Simulation summary

Compound; System; Functional; Remark; Solution energy with respect to elemental bulk Al [eV]; E_sol (ref. free Al atom) [eV]
an extra Al atom in hydrogenated amorphous carbon (a-C:H) with 36% H; charge +1, Fermi level at mid-gap, mean over cells' lowest sites; r²SCAN+rVV10 on r²SCAN geometries; "not checked against measurements; the glass is a bond-switching model; the glass settled further in some cells; charge or spin leaves the guest in some cells"; 1.95; -1.79